Sc2Se3 (R-3), neutral Sc vacancy (site 2 of 3), 40-atom cell, Sc-rich
functional: LDA
remark: doubtful: it includes the strain energy of another functional's geometry
formation energy: 7.23 eV

Y3Sc2In2N7 (Imm2, no. 44), neutral Y vacancy (site 3 of 3), 28-atom supercell
functional: PBEsol
remark: doubtful: the moment doesn't fit the electron count, so bands are partly filled on this k-mesh
net spin moment of the cell: 0.764 μB
largest spin moment on one atom: 0.122 μB

Sr6IrRh (Amm2), neutral Sr vacancy (site 4 of 4), 24-atom cell
functional: r2SCAN
density of states within about 0.4 eV of the Fermi level: 0.563 states/eV per atom

Ti3SnO8 (P2, no. 3)
functional: HSE06
volume: 10.6 Å³ per atom

Ag2PbMnCl6 (R-3, no. 148)
functional: PET-OMat-S (machine-learned potential)
volume: 26.7 Å³ per atom

ZrMoN2 (P-6m2, no. 187), S dopant on a N site (next to 3 Mo and 2 Zr), 1 of 16 replaced
functional: HSE06
density of states within about 0.4 eV of the Fermi level: 0.299 states/eV per atom

diantimony triselenide (Sb2Se3), 2D sheet
functional: LDA
ionization energy: 5.06 eV

ZrNb2N(1 0 0) surface (P4/nmm, no. 129), slab thickness = 9.8 Å
functional: r2SCAN+SOC
density of states within about 0.2 eV of the Fermi level: 0.788 states/eV per atom

Y2Rh5P2 (P4/mmm, no. 123), neutral P vacancy, 36-atom supercell
functional: HSE12s
density of states within about 0.4 eV of the Fermi level: 0.447 states/eV per atom

KPbP (P6_3mc, no. 186)
functional: SevenNet-l3i5 (machine-learned potential)
formation energy: -0.32 eV per atom

Pd4GeSi3 (Pm, no. 6)
functional: r2SCAN
density of states within about 0.4 eV of the Fermi level: 0.266 states/eV per atom

NbTeSe (Cm, no. 8)
functional: vdW-DF3-opt2
density of states within about 0.4 eV of the Fermi level: 0.776 states/eV per atom

Ti6Ni2N(1 0 0) surface (C2/m, no. 12), slab thickness = 15.1 Å
functional: PBEsol
surface energy: 2.59 J/m²

Fe2Co (P-3m1, no. 164)
functional: HSE06
density of states within about 0.2 eV of the Fermi level: 0.248 states/eV per atom
spin polarisation near the Fermi level: -22.87 %
largest spin moment on one atom: 3.083 μB

Sr2SnSe4 (Ama2, no. 40), P dopant on a Se site (4-fold site), 1 of 16 replaced
functional: r2SCAN+D3(BJ)-ATM
net spin moment of the cell: 1 μB
largest spin moment on one atom: 0.407 μB

Y2Pd3AuZn10 (Cm)
functional: PET-MAD-S 1.6 (machine-learned potential)
volume: 17.1 Å³ per atom

Ta4NbIr5 (P4/mmm, no. 123), Sc dopant on a Ta site (site 2 of 2), 1 of 16 replaced
functional: SG4
remark: doubtful: it includes the strain energy of another functional's geometry
substitution energy: 0.07 eV

Ti3Ga(1 1 1) surface (Pm-3m, no. 221), slab thickness = 11.5 Å
functional: LDA
remark: doubtful: it includes the strain energy of another functional's geometry
surface energy: 2.18 J/m²

Zr2TiPdTe8, neutral Te vacancy (site 6 of 8) in a sheet, 36-atom cell
functional: r2SCAN
work function: 4.76 eV

YbAgSe2 (P2_12_12_1, no. 19), Pb dopant on an Ag site, 1 of 8 replaced
functional: SCAN+rVV10
remark: doubtful: it includes the strain energy of another functional's geometry
substitution energy: 1.30 eV

Ir5Co (P2/m)
functional: PBEsol
calculated band gap: 0.00 eV

HfPtNiZn (I-4m2, no. 119), Zr dopant on a Hf site, 1 of 8 replaced
functional: r2SCAN+SOC
remark: doubtful: it includes the strain energy of another functional's geometry
substitution energy: 0.13 eV

CaNi2In2 (I4/mmm, no. 139)
functional: PBEsol
elastic constant C33: 111.0 GPa
elastic constant C44: 23.80 GPa
Poisson's ratio (Hill average): 0.367
longitudinal speed of sound in a polycrystal: 4.183 km/s
transverse speed of sound in a polycrystal: 1.920 km/s
elastic Debye temperature: 240.2 K

Ba4La3YTe8 (R-3m, no. 166), Sr dopant on a Ba site (site 1 of 2), 1 of 8 replaced
functional: r2SCAN
density of states within about 0.4 eV of the Fermi level: 0.524 states/eV per atom